Within PBEsol ΔSCF on r2SCAN+rVV10 geometries, a surface Rh atom (bonded to 9 Rh, and to N of the adsorbate; 0.2 Å above the adsorbate-free surface's top heavy atom) beside intact adsorbed SiMe3(NMe2) on pristine rhodium (111) substrate (coverage 1.01 × 10¹⁴ cm⁻²) (remark: its lab check passed, but had no case like this) is found to have a Rh 3d5/2 BE (vs. EF, one-point calibration to experiment) of 307.00 eV and a Rh 3d5/2 BE shift from the substrate signal of -0.22 eV.